crystal; system; functional; interatomic O-Hf distance in the activated complex (bond made by the reaction) [Å]; interatomic H-O distance in the activated complex (bond made by the reaction) [Å]; hydrogen-nitrogen distance in the transition-state geometry, for the bond that breaks [Å]; lower bound on the magnitude of the transition-state imaginary frequency [1/cm]
adsorbate-free m-HfO2(-111); ligand transfer O* + Hacnac → O-H* + acnac* (acnac = 4-iminopent-2-en-2-olate), which hands acnac to a top Hf atom (originally bonded to 6 O), 1.31 nm² surface cell; r²SCAN+rVV10; 2.18; 1.29; 1.23; 841